Computed values

DFT-r2SCAN run on Al1 Ga3 N4 (Cm) finished: lattice constant a = 21.29 Å, lattice constant b = 3.167 Å, lattice constant c = 5.485 Å, density = 5.429 g/cm³, mean distance to the nearest neighbour = 1.921 Å, β of the conventional cell = 104.9 °